KNaRu2O6 (C2/c), (001) surface, 13.7 Å film
functional: DFT (LDA)
remark: not the ground state
largest spin moment on one atom: 0.566 μB

CrN (P63/mmc), (11-20) surface, 6.6 Å film
functional: DFT (r2SCAN)
remark: doubtful
work function: 4.33 eV

MnSnS4, 2D sheet
functional: hybrid DFT (HSE06)
calculated widest gap near the Fermi level: 1.088 eV
calculated gap between filled and empty levels: 1.088 eV
largest spin moment on one atom: 3.541 μB

scheelite DyVO4, (001) surface, 5.6-Å-thick slab
functional: DFT-PBEsol
largest spin moment on one atom: 4.808 μB